First-principles data

We ran DFT (PBE) on rock-salt ScSb in Fm-3m (-0.5% (110) biaxial strain) and found that its density of states within about 0.2 eV of the Fermi energy is 0.181 states/eV per atom, its Fermi velocity averaged over the Fermi surface is 6.635 10⁵ m/s, its energy relative to the unstrained structure is 0.603 meV per atom and its ⟨σ_∥⟩ (tension positive) is -0.624 GPa.

We ran revPBE on AlB2-type NbB2 and found that its density of states within about 0.2 eV of the Fermi energy is 0.336 states/eV per atom and its Fermi velocity averaged over the Fermi surface is 8.256 10⁵ m/s.

When γ-SnCu3 in Fm-3m is calculated with DFT (PBE), the density of states within about 0.2 eV of the Fermi energy is 0.220 states/eV per atom and the Fermi velocity averaged over the Fermi surface is 12.11 10⁵ m/s.

When A15 V3Sn in Pm-3n is calculated with DFT (r2SCAN), the density of states within about 0.2 eV of the Fermi energy is 1.253 states/eV per atom.

When AlB2-type HfB2 in P6/mmm (under 5 GPa pressure) is calculated with DFT (PBE), the density of states within about 0.2 eV of the Fermi energy is 0.099 states/eV per atom, the intraband plasma frequency ω_p (isotropic average) is 4.796 eV, the in-plane Drude plasma frequency is 4.877 eV, the c-axis Drude plasma frequency is 4.628 eV, the direction-averaged ρλ is 21.14 10⁻¹⁶ Ω m² and the ρλ figure of merit for basal-plane transport is 20.50 10⁻¹⁶ Ω m².

When tetragonal Rh2CaP2 in I4/mmm (lattice parameters set to KRh2P2 values) is calculated with DFT (LDA), the density of states within about 0.2 eV of the Fermi energy is 0.501 states/eV per atom.

We ran DFT (r2SCAN) on B2 AlRh (under 6 GPa pressure) and found that its density of states within about 0.2 eV of the Fermi energy is 0.226 states/eV per atom, its Fermi velocity averaged over the Fermi surface is 6.343 10⁵ m/s, its intraband plasma frequency ω_p (isotropic average) is 5.040 eV and its direction-averaged ρλ is 17.28 10⁻¹⁶ Ω m².

We ran WC on delta′-Ti2N in I41/amd and found that its density of states within about 0.2 eV of the Fermi energy is 0.415 states/eV per atom.

When NiAs-type TiAs is calculated with DFT (PBE), the density of states within about 0.2 eV of the Fermi energy is 0.819 states/eV per atom.

We ran DFT (PBEsol) on cubic Zn3La in Pm-3m and found that its density of states within about 0.2 eV of the Fermi energy is 0.932 states/eV per atom, its intraband plasma frequency ω_p (isotropic average) is 4.428 eV and its direction-averaged ρλ is 11.32 10⁻¹⁶ Ω m².

Experiment gives ZnCu (Pm-3m) a shear modulus of 36.9 GPa (298 K, Hill average of single-crystal elastic constants, ultrasonic), a C11 of 129.1 GPa (single crystal) and a C12 of 109.7 GPa (single crystal). Experiment gives ZnCu (bcc) a Young's modulus of 98.067 GPa (polycrystal). We ran DFT (PBEsol) on beta′-ZnCu and found that its density of states within about 0.2 eV of the Fermi energy is 0.244 states/eV per atom, its Fermi velocity averaged over the Fermi surface is 12.89 10⁵ m/s, its G_VRH is 37.76 GPa, its Hill-averaged Young's modulus is 103.8 GPa, its elastic stiffness c11 is 145.3 GPa and its elastic stiffness c12 is 133.3 GPa.

When rhombohedral Hf2CO in R3m (lattice parameters set to Hf2CN values) is calculated with r²SCAN+D3(BJ)-ATM, the density of states within about 0.2 eV of the Fermi energy is 0.310 states/eV per atom.

When LaIr2 in Fd-3m is calculated with DFT (LDA) (remark: doubtful), the density of states within about 0.2 eV of the Fermi energy is 0.524 states/eV per atom.

We ran DFT (LDA) on rock-salt HfC in Fm-3m (+1% (110) biaxial strain) and found that its density of states within about 0.2 eV of the Fermi energy is 0.147 states/eV per atom, its intraband plasma frequency ω_p (isotropic average) is 3.507 eV and its direction-averaged ρλ is 27.47 10⁻¹⁶ Ω m².

When D022 HfAl3 in I4/mmm is calculated with DFT (PBE), the density of states within about 0.2 eV of the Fermi energy is 0.316 states/eV per atom and the Fermi velocity averaged over the Fermi surface is 6.476 10⁵ m/s.

We ran DFT (LDA) on tetragonal AuHf2 in I4/mmm and found that its density of states within about 0.2 eV of the Fermi energy is 0.372 states/eV per atom and its Fermi velocity averaged over the Fermi surface is 4.911 10⁵ m/s.

When tetragonal PdHf2 in I4/mmm (-1% (001) biaxial strain) is calculated with DFT (r2SCAN), the density of states within about 0.2 eV of the Fermi energy is 0.619 states/eV per atom, the Fermi velocity averaged over the Fermi surface is 4.717 10⁵ m/s, the intraband plasma frequency ω_p (isotropic average) is 4.780 eV, the in-plane Drude plasma frequency is 4.819 eV, the c-axis Drude plasma frequency is 4.701 eV and the direction-averaged ρλ is 11.92 10⁻¹⁶ Ω m².

We ran DFT (LDA) on AuCu3-type In3Sc in Pm-3m and found that its density of states within about 0.2 eV of the Fermi energy is 0.467 states/eV per atom.

When unstrained Rb (Im-3m) is measured, the plasma energy is 3.65 eV (from optical plasma edge, core polarisation neglected). When bcc Rb ((111) in-plane biaxial strain of +2.4%, no out-of-plane cell relaxation) is calculated with DFT (r2SCAN), the density of states within about 0.2 eV of the Fermi energy is 0.834 states/eV per atom, the Fermi velocity averaged over the Fermi surface is 8.224 10⁵ m/s, the intraband plasma frequency ω_p (isotropic average) is 3.753 eV, the in-plane Drude plasma frequency is 3.755 eV, the c-axis Drude plasma frequency is 3.749 eV and the direction-averaged ρλ is 27.38 10⁻¹⁶ Ω m².

We ran r²SCAN+rVV10 on hexagonal WTa2N3 in P-6m2 and found that its density of states within about 0.2 eV of the Fermi energy is 0.356 states/eV per atom.

When L12 Ag3Au in Pm-3m (on the lattice of Ag3In) is calculated with r²SCAN+D3(BJ), the density of states within about 0.2 eV of the Fermi energy is 0.270 states/eV per atom and the Fermi velocity averaged over the Fermi surface is 10.70 10⁵ m/s.

When PdTe2 in P-3m1 (at 1 GPa) is calculated with DFT (PBE), the density of states within about 0.2 eV of the Fermi energy is 0.493 states/eV per atom and the Fermi velocity averaged over the Fermi surface is 6.483 10⁵ m/s.

In the lab, Al3Ti (I4/mmm) shows a shear modulus of 93 GPa (tI8, polycrystal, average of single-crystal constants), a Young's modulus of 215 GPa, a C11 of 217.7 GPa (tetragonal, single crystal) and a C12 of 57.7 GPa (tetragonal, single crystal). We ran DFT (PBEsol) on D022 Al3Ti and found that its density of states within about 0.2 eV of the Fermi energy is 0.433 states/eV per atom, its Fermi velocity averaged over the Fermi surface is 4.627 10⁵ m/s, its G_VRH is 92.61 GPa, its Hill-averaged Young's modulus is 217.7 GPa, its elastic stiffness c11 is 202.6 GPa and its elastic stiffness c12 is 88.79 GPa.

We ran DFT (r2SCAN) on D022-TiGa3 in I4/mmm and found that its density of states within about 0.2 eV of the Fermi energy is 0.332 states/eV per atom, its Fermi velocity averaged over the Fermi surface is 6.022 10⁵ m/s, its intraband plasma frequency ω_p (isotropic average) is 4.828 eV, its in-plane Drude plasma frequency is 4.993 eV, its c-axis Drude plasma frequency is 4.481 eV and its direction-averaged ρλ is 14.39 10⁻¹⁶ Ω m².

We ran LDA (VWN) on A15 V3Si in Pm-3n and found that its density of states within about 0.2 eV of the Fermi energy is 1.502 states/eV per atom.

When α-Zr in P63/mmc (at 4 GPa) is calculated with DFT (PBEsol), the density of states within about 0.2 eV of the Fermi energy is 1.011 states/eV per atom, the Fermi velocity averaged over the Fermi surface is 3.485 10⁵ m/s, the intraband plasma frequency ω_p (isotropic average) is 4.366 eV, the in-plane Drude plasma frequency is 4.168 eV, the c-axis Drude plasma frequency is 4.738 eV and the direction-averaged ρλ is 11.56 10⁻¹⁶ Ω m².

We ran DFT (PBEsol) on hexagonal Co6MoNb in P-6m2 and found that its density of states within about 0.2 eV of the Fermi energy is 0.968 states/eV per atom, its G_VRH is 142.8 GPa, its Hill-averaged Young's modulus is 366.4 GPa, its elastic stiffness c11 is 477.6 GPa, its elastic stiffness c12 is 192.5 GPa and its elastic stiffness c13 is 163.5 GPa.

We ran DFT (PBEsol) on hexagonal BaAuAs in P-6m2 and found that its density of states within about 0.2 eV of the Fermi energy is 0.234 states/eV per atom, its Fermi velocity averaged over the Fermi surface is 2.644 10⁵ m/s, its G_VRH is 32.31 GPa, its Hill-averaged Young's modulus is 82.13 GPa, its elastic stiffness c11 is 127.5 GPa and its elastic stiffness c12 is 54.80 GPa.

When rock-salt ZnSe is calculated with LAK, the density of states within about 0.2 eV of the Fermi energy is 0.132 states/eV per atom and the ΔE relative to the WZ phase is 420.3 meV per atom.

When tetragonal Ti3CN2 in I4/mmm (lattice parameters set to Zr3CN2 values) is calculated with WC, the density of states within about 0.2 eV of the Fermi energy is 0.460 states/eV per atom.

When alpha-Sn in Fd-3m (at 1.5 GPa) is calculated with DFT (r2SCAN), the density of states within about 0.2 eV of the Fermi energy is 0.022 states/eV per atom.

We ran optB88-vdW on IrAl3 in P63/mmc (-4.5% biaxial strain in the (0001) plane) and found that its density of states within about 0.2 eV of the Fermi energy is 0.226 states/eV per atom.